Compound, System, Theory, Remark, Harmonic wavenumber [cm-1], Harmonic wavenumber with D in place of H [cm-1]
OH-terminated α-cristobalite SiO2(101) with 4.9 single Si-OH groups per nm², "band of the antisymmetric Si-O stretch of O bonded to two Si (one mode per cell) at the reacting site after the step O-SiH3* + H2O → O-SiH2(OH)* + H2 (earlier: SiH3(NiPr2) binds at O-H and loses NiPr2 as HNiPr2), simulation cell of 1.6 nm²", r²SCAN+rVV10, such values missed their lab check in r2SCAN+rVV10; the product may have lower forms, 1175, 1170